| formula | symmetry | case | theory | D(E) averaged from about 0.4 eV below to about 0.4 eV above E$_F$ [states/eV per atom] |
|---|---|---|---|---|
| TiMo$_7$N$_8$ | No. 187 | carbon substituting for nitrogen (site 4 of 4), 12.5% C | HSEsol | 0.355 |